Computed values

When an In atom (bonded to 6 O at 2.08 to 2.38 Å) in amorphous indium gallium oxide with an atomic In:Ga ratio of 2:1 (defect-free, quenched sample 7) is calculated with LAK on r2SCAN geometries (remark: such values missed their lab check, which had only other elements; a learned potential made the glass), the quadrupole coupling C_Q of ¹¹⁵In is 266 MHz.